Compound & Symmetry & Case & Method & Remark & Result \\
\hline
PdZrGe(010) & #11 & 7.9-Å-thick slab & PET-OMAD-S (machine-learned potential) & - & surface energy γ 2.1 J m-2 \\
Nb2F5 & Im-3m & neutral Nb interstitial, 42-atom cell, Nb-rich & PET-MAD-S 1.6 (machine-learned potential) & - & E_form 2.4 eV \\
YZnSn & P63/mmc & As substituting for Sn, 1 in 12 & LDA & doubtful: it includes the strain energy of another functional's geometry & energy of substitution -0.3 eV \\
In3Y10Te3 & #189 & Se_Te center, 1 of 6 replaced & LDA & - & density of states N(E) averaged over approximately EF ± 0.4 eV 0.824 states/eV per atom \\
AlZn2CaSi & #119 & neutral Zn_Al center, 25-atom supercell & MS-B86bl & - & density of states N(E) averaged over approximately EF ± 0.4 eV 0.228 states/eV per atom \\
Pb4F7I & #63 & - & sX-LDA & - & calculated widest gap in the density of states around EF 3.547 eV; calculated ε(lowest unoccupied) − ε(highest occupied) 3.547 eV \\
caesium magnesium bromide(10-10) & #194 & 13.1-Å-thick slab & HSE06 & - & surface energy γ 0.1 J m-2 \\
Al3FeTi2 & #194 & Mn_Fe center, x_Mn = 16.7% & PBEsol & - & lattice parameter a 5.038 Å; c-axis length 7.946 Å; average distance from the impurity site to the 6 nearest atoms 2.479 Å; lattice volume change on a per-atom basis 0.384 % \\
Pd2Al & I4/mmm & - & r2SCAN+rVV10 & - & ΔEf -0.8 eV/atom \\
SrPt2CuSi2 & P-3m1 & (10-10) surface, 7.2 Å film & r2SCAN+SOC & doubtful: it includes the strain energy of another functional's geometry & surface energy γ 1.6 J m-2 \\
MoV2CrN4(11-20) & #156 & 4.1-Å-thick slab & PBEsol & - & mean nearest-neighbour distance 1.929 Å; z_max − z_min of the slab's atomic positions 2.661 Å; minimum nearest-neighbour distance 1.845 Å \\
Ga7N3As4 & #146 & O_N center, 1 of 6 replaced & HSE06 & - & calculated widest gap in the density of states around EF 0.735 eV; calculated ε(lowest unoccupied) − ε(highest occupied) 0.000 eV \\
PtNa2Te2(010) & #36 & 11.4-Å-thick slab & HSE12s & - & EA 3.8 eV \\
IrPdNi2Si2 & P4mm & - & SevenNet-l3i5 (machine-learned potential) & - & atomic volume 13 A^3/atom \\
NbZr2 & - & (100) surface slab, ca. 8 Å thick, outermost niobium exchanged for molybdenum & PBEsol & - & mean nearest-neighbour distance 2.820 Å; thickness between the outermost atoms 6.428 Å; separation between a replacement atom and the closest atom in the rest of the thin film 2.522 Å \\
Ta4Sr5O15 & #164 & - & HSE06 & - & atomic volume 13 A^3/atom \\
Ni3CuAl2 & P4/mmm & (110) surface, 4.1 Å film & r2SCAN & - & mean nearest-neighbour distance 2.406 Å; z_max − z_min of the slab's atomic positions 2.344 Å; minimum nearest-neighbour distance 2.387 Å \\
ScLa4(110) & #139 & 7.7-Å-thick slab & r2SCAN & - & mean nearest-neighbour distance 3.358 Å; z_max − z_min of the slab's atomic positions 4.945 Å; minimum nearest-neighbour distance 3.166 Å \\
Sn2Ge3S2Se3 & #8 & Li_Ge center (site 1 of 3), 1 of 9 replaced & HSE06 & - & calculated widest gap in the density of states around EF 0.215 eV; calculated ε(lowest unoccupied) − ε(highest occupied) 0.000 eV \\
AgFe5Ge2 & #160 & two solute atoms near each other & optB86b-vdW & - & density of states N(E) averaged over approximately EF ± 0.4 eV 0.921 states/eV per atom; spin polarization ratio near the Fermi energy -40.33 %; total spin moment per cell 21.37 Bohr magnetons; maximum site-projected spin moment 2.543 Bohr magnetons \\
CoCuAl5 & R3m & (11-20) surface, 7.0 Å film & r2SCAN & - & density of states N(E) averaged over approximately EF ± 0.2 eV 0.375 states/eV per atom; spin polarization ratio near the Fermi energy -8.01 %; maximum site-projected spin moment 1.613 Bohr magnetons \\
Sc2MnFeCGe2 & Cm & (010) surface, 5.5 Å film & PBEsol & - & surface energy γ 2.3 J m-2 \\
MgLa2Sn9 & P4/mmm & neutral La vacancy, 24-atom cell, from the pure elements & PBEsol & - & E_form 2.9 eV \\
SnGe2Si7 & P1 & neutral Ge vacancy (site 2 of 2), 30-atom cell, from the pure elements & r2SCAN & doubtful & E_form 3.4 eV \\